First-principles data

Within ωB97M-V//ωB97X-D3(BJ), the gas-phase dissociative electron attachment e⁻ + GeH3(OtBu) → GeH2(OtBu) + H⁻ (remark: not checked against measurements) is found to have a thermodynamic threshold (T = 0 K) of 2.70 eV. An In atom (neighbours O at 2.07, 2.10, 2.16 and 2.17 Å; H at 1.78 Å; nearest metal Zn at 3.14 Å; 1.78 Å from the defect) at an O vacancy holding one H (charge +1; as H on metal; the missing O was bonded to 2 In, 1 Ga and 1 Zn; nearest metals In at 2.0 Å, Zn at 2.2 Å, In at 2.8 Å, Ga at 3.3 Å and Ga at 3.5 Å) in amorphous InGaZnO4 (cooled at 270 K/ps) was studied in LAK on r2SCAN geometries (remark: such values missed their lab check, which had only other elements; a learned potential made the glass; includes a lasting rearrangement of the glass; the sign means little, as η is near 1), where its C_Q(¹¹⁵In) equals -240 MHz and its quadrupolar asymmetry parameter ηQ equals 0.99.